Q: What does r2SCAN give for Bi₂WO₆ (bismuth tungstate) (space group Fmm2)?
A: The magnetic moment is 0.00 Bohr magnetons per atom.

Task: estimate the r²SCAN+U result for Ca₂La₃Mn₃O₁₂ (space group P1).
Answer: crystallographic density D_x 5.81 g/cm³, energy above the lowest-energy combination of other phases 28 meV per atom and density of states at the Fermi energy 0.05 per eV per atom